MgTi2 (I4/mmm, No. 139) by DFT (r2SCAN) -> interband ε2 (3 eV) 12, interband ε2 (5 eV) 6.3